* TiPd₄Al₃(112̄0) surface (R3̄m, no. 166), 10.9 Å film: HSE06 hybrid DFT density of states within about 0.2 eV of the Fermi level 0.444 states/eV per atom
* Rh₂NiAl(110) surface (Fm3̄m, no. 225), 4.2 Å film: r2SCAN meta-GGA density of states within about 0.2 eV of the Fermi level 0.626 states/eV per atom, spin polarisation near the Fermi level -54.54 %, largest spin moment on one atom 1.147 μB
* MgScCu4 (F-43m), neutral Mg vacancy, 48-atom cell, from the pure elements: r2SCAN meta-GGA formation energy 1.85 eV
* orthorhombic MnNiGe(010) surface, 3.6 Å film: r2SCAN meta-GGA surface energy 1.50 J/m²